DFT results

HSE06-D3(BJ)//r2SCAN+rVV10 run on amorphous InGaZnO4 surface bearing 6.9 OH groups per nm², reaction O-TaCl4* + H2O → O-TaCl3(OH)* + HCl (co-reactant's ligand exchange; following O-H* + TaCl5 → O-TaCl4* + HCl; the grafted Ta is bonded to one O and one OH of the surface), 1.16 nm² cell (remark: r2SCAN+rVV10 missed its lab check on barriers; a higher saddle may lie on the way; one patch of a glass that a learned potential made; other bonds change too) finished: activation barrier (from the adsorbed state) = 1.24 eV, overall barrier (largest rise from any state to a later one, desorption included) = 1.27 eV
optB88-vdW//r2SCAN+rVV10 run on AlN(0001), with NH2 on three in four of the top Al atoms and NH3 on the rest, reaction N-H* + RuO4 → N-RuO3(OH)*, 1.00 nm² cell (remark: r2SCAN+rVV10 missed its lab check on barriers; the polar slab has an unscreened field) finished: activation barrier (from the adsorbed state) = 2.15 eV, transition-state energy (relative to the separated reactants) = 1.61 eV
RPBE//r2SCAN+rVV10 run on 4H-SiC(0001) with bilayer-height steps and H termination away from the reaction site, reaction SiCl2(g) + CH3* → CH2(SiHCl2)* (insertion in a surface bond) at a surface C atom at a step's edge, a neighbouring C bears H, 2.62 nm² cell (remark: not checked against measurements) finished: activation barrier (from the adsorbed state) = 2.08 eV, transition-state energy (relative to the separated reactants) = 2.17 eV, reverse barrier = 2.88 eV, overall barrier (largest rise from any state to a later one) = 2.17 eV
r2SCAN+rVV10 run on bare Ru(0001), reaction C6H6N* + NH3 → aniline + NH2* at a full inhibitor layer of aniline (bound by aniline → C6H6N* + ½ H2; 1.9 per nm²), 1.57 nm² cell (remark: this method missed its lab check on layers' densities and losses) finished: activation barrier (from the adsorbed state) = 0.31 eV, transition-state energy (relative to the separated reactants) = -0.66 eV, reaction energy (from the separated reactants to the adsorbed products) = -0.71 eV, reaction energy (from the separated reactants to the separated products) = 2.10 eV, desorption energy of the gaseous product = 2.81 eV
HSE06-D3(BJ)//r2SCAN+rVV10 with a ωB97M-V cluster correction run on Ge(100)-(2×1):Cl with one Cl on each dimer atom, etch step (*Ge)GeCl3 → *GeCl + GeCl2(g) (GeCl2 leaving; once the site has reacted with 2 HCl), 1.28 nm² cell (remark: r2SCAN+rVV10 missed its lab check on barriers; includes the strain of a crowded layer) finished: activation barrier = 1.05 eV, reverse barrier (from the adsorbed products) = 1.02 eV
HSE06-D3(BJ)//r2SCAN+rVV10 run on bare Si(100) with tilted surface dimers in a p(2×2) arrangement, etch step NF3(g) → F (on 1 Si) + NF2 (on 1 Si) (NF3 breaking its N-F bond), 1.18 nm² cell (remark: not checked against measurements) finished: activation barrier (from the adsorbed state) = 0.36 eV, transition-state energy (relative to the separated reactants) = 0.17 eV, reverse barrier = 4.71 eV, overall barrier (largest rise from any state to a later one) = 0.36 eV
HSE06-D3(BJ)//r2SCAN+rVV10 run on a-Si3N4 surface bearing 4.3 NH2 groups and 4.3 NH groups per nm², reaction N-[C6H12BO2]* + MoCl5 → N-MoCl4* + [C6H12BO2]Cl at a full inhibitor layer of pinacolborane (bound by HBpin + H* → BC6H12O2* + H2; 1.7 per nm²), 1.16 nm² cell (remark: not checked against measurements; its edge-sharing tetrahedra may be unusually reactive; its electronic state is in doubt; one patch of a glass that a learned potential made; the slab has a lower form) finished: activation barrier (from the adsorbed state) = 2.03 eV
r2SCAN+rVV10 run on amorphous SiO2 with 4.1 F per nm², etch step (*O)2SiF2 + H(g) → (*O)SiHF2 + *O• (H• breaking the Si-O back bond, from the Si side), at a site with one Si that starts bonded to F at 1.56, F at 1.58, O at 1.60 and O at 1.61 Å, whose 1.60 Å bond breaks, 1.45 nm² cell (remark: this method missed its lab check on barriers; a lower path may exist; one patch of a glass that a learned potential made; one site of one small amorphous model; semilocal DFT tends to lower or remove radicals' barriers; the surface is metastable, as it has a lower form) finished: activation barrier (from the adsorbed state) = 2.33 eV, transition-state energy (relative to the separated reactants) = 2.28 eV, reverse barrier = 0.44 eV, overall barrier (largest rise from any state to a later one) = 2.33 eV
r2SCAN+rVV10 run on model native oxide of W: a-WO3, 4.1 OH nm⁻², reaction Ru(PhEt)(Et-chd) → Ru(PhEt)* + Et-chd (Ru(PhEt)(Et-chd) = (1-ethyl-1,4-cyclohexadiene)(ethylbenzene)ruthenium), 1.46 nm² cell (remark: this method missed its lab check on barriers; a lower path may exist; an electron probably moves on adsorption; crowded by its periodic images; from a constrained structure, not a true saddle; may be too low, as electrons probably enter the slab's coarsely sampled conduction band; one patch of a glass that a learned potential made; the adsorbed molecule is an ion) finished: activation barrier (from the adsorbed state) = 1.07 eV
rev-vdW-DF2//r2SCAN+rVV10 run on bare a-HfO2, etch step *OH + *OH → *O + H2O(g) (H2O forming from OH and a neighbouring OH; once the site has reacted with 2 HF), 1.19 nm² cell (remark: not checked against measurements; one patch of a glass that a learned potential made; the initial surface may have a lower form) finished: activation barrier = 1.51 eV, reverse barrier (from the adsorbed products) = 0.55 eV
optB88-vdW//r2SCAN+rVV10 run on a-TiO2 with an OH site density of 4.1 sites/nm², reaction Ru(tmm)(CO)3 → Ru(tmm)(CO)2* + CO (Ru(tmm)(CO)3 = tricarbonyl(trimethylenemethane)ruthenium), 1.46 nm² cell (remark: r2SCAN+rVV10 missed its lab check on barriers; a lower path may exist; one patch of a glass that a learned potential made) finished: activation barrier (from the adsorbed state) = 1.71 eV, transition-state energy (relative to the separated reactants) = 0.72 eV
RPBE//r2SCAN+rVV10 run on clean GaN (10-10), reaction Ga(CH3)3(g) → Ga(CH3)2* + CH3* (dissociative adsorption; Ga(CH3)2 goes to the N atom and CH3 to the Ga atom) at two top atoms that surface each other across a trough (bare Ga and bare N), 1.32 nm² cell (remark: r2SCAN+rVV10 missed its lab check on barriers) finished: activation barrier (from the adsorbed state) = 0.01 eV, transition-state energy (relative to the separated reactants) = -0.14 eV, reverse barrier = 0.52 eV
r2SCAN on r2SCAN+rVV10 geometries run on vitreous Zn2SiO4, reaction Si-O + H2O → Si-OH + H-O of one molecule with one Si-O bond, at one 1.65 Å bond picked as typical, with the attacked Si bonded to 4 O, and the leaving O to 1 Si and 2 Zn at angles of 117° and 134° to the bond (remark: barely checked against measurements; a learned potential made the glass; other bonds change too; probably about 0.2 eV too low, to judge by coupled cluster on molecules; the search is unsure in glasses with a metal; the highest of 2 saddles; includes the molecule's move from another atom, where it may react more easily) finished: activation barrier (from the molecule's lowest state beside the bond) = 2.18 eV
optB88-vdW//r2SCAN+rVV10 run on amorphous Al2O3 with 7.2 OH per nm², reaction O-H* + Mo(PhEt)2 → O-Mo(PhEt)(PhEt·H)* (Mo(PhEt)2 = bis(ethylbenzene)molybdenum) at a full inhibitor layer of (dimethylamino)trimethylsilane (bound by SiMe3(NMe2) + H* → SiC3H9* + C2H7N; 2.7 per nm²), 1.11 nm² cell (remark: not checked against measurements; a spectator ligand has slipped on or left its metal; crowded by its periodic images; one patch of a glass that a learned potential made; the slab has a lower form) finished: activation barrier (from the adsorbed state) = 4.24 eV
RPBE//r2SCAN+rVV10 run on clean W(110) surface, reaction C2H5O* → C2H4 + OH* at a full inhibitor layer of ethanol (bound by EtOH → C2H5O* + ½ H2; 6.7 per nm²), 1.48 nm² cell (remark: r2SCAN+rVV10 missed its lab check on layers' densities and losses) finished: activation barrier = 1.19 eV, largest barrier from a minimum on the path itself = 1.81 eV, reaction energy (to the adsorbed products) = 0.80 eV, reaction energy (to the separated products) = -0.11 eV, desorption energy of the gaseous product = -0.91 eV
rev-vdW-DF2//r2SCAN+rVV10 run on adsorbate-free (111) surface of CoSi2 whose outermost trilayer is Si-Co-Si, reaction H2 → H* + H*, 1.10 nm² cell (remark: r2SCAN+rVV10 missed its lab check on barriers) finished: activation barrier (from the adsorbed state) = 0.48 eV, transition-state energy (relative to the separated reactants) = 0.41 eV
r2SCAN+rVV10 run on clean TiN (100) facet, reaction SiMe3(NHSiMe3) → C6H18NSi2* + H* (by C-H scission, with the H going to the surface's N; SiMe3(NHSiMe3) = hexamethyldisilazane), 1.16 nm² cell (remark: this method missed its lab check on barriers) finished: activation barrier (from the adsorbed state) = 1.08 eV, transition-state energy (relative to the separated reactants) = 0.08 eV
rev-vdW-DF2//r2SCAN+rVV10 run on otherwise adsorbate-free Si(001)-(2×1) slab containing rebonded SB steps, reaction Br* + H* → HBr(g) (recombinative desorption) at two neighbouring rebonded atoms at a step's foot (Ge-Br and Ge-H), 4.73 nm² cell (remark: r2SCAN+rVV10 missed its lab check on barriers; a structure isn't fully relaxed; no saddle was found; the steps were kept buckled, though a level form with spins is lower in some methods) finished: activation barrier = 1.97 eV
rev-vdW-DF2//r2SCAN+rVV10 run on Ir(111), with a quarter layer of O in fcc hollows (2×2), reaction RuCp2 → C10H9Ru* + H* (dissociative adsorption), 1.02 nm² cell (remark: r2SCAN+rVV10 missed its lab check on barriers; a higher saddle may lie on the way; the saddle covers only a later part of the step) finished: activation barrier (from the start of the path) = 0.01 eV, transition-state energy (relative to the separated reactants) = -0.98 eV, reverse barrier = 0.05 eV, overall barrier (largest rise from any state to a later one) = 0.01 eV
HSE06-D3(BJ)//r2SCAN+rVV10 run on α-AlF3(01-12) with an added AlF3 monomer, ligand transfer F* + HCl → Cl* + HF, which hands Cl to the added Al atom (originally bonded to 5 F), 1.92 nm² cell (remark: r2SCAN+rVV10 missed its lab check on barriers; a higher saddle may lie on the way; the barrier may be largely the molecule's release from another site) finished: activation barrier (from the adsorbed state) = 1.57 eV, transition-state energy (relative to the separated reactants) = 0.61 eV, reverse barrier (from the adsorbed products) = 0.58 eV
r2SCAN+rVV10 run on amorphous MoO3 with 4.1 OH per nm² (a model of molybdenum's native oxide), reaction Ru(chd)(CO)3 → Ru(chd)(CO)2* + CO (Ru(chd)(CO)3 = tricarbonyl(1,3-cyclohexadiene)ruthenium), 1.46 nm² cell (remark: this method missed its lab check on barriers; an electron probably moves on adsorption; from a constrained structure, not a true saddle; one patch of a glass that a learned potential made) finished: activation barrier (from the adsorbed state) = 1.06 eV